First-principles data

Formula & Space group & Functional & Result \\
\hline
intermetallic MoAl2 & Cmcm & r2SCAN & C11 271 GPa; C12 85.3 GPa; C13 160 GPa; C22 277 GPa; C23 66.1 GPa; C33 255 GPa \\
TaS3 & C2/m & r²SCAN+rVV10 & C46 -7.7 GPa \\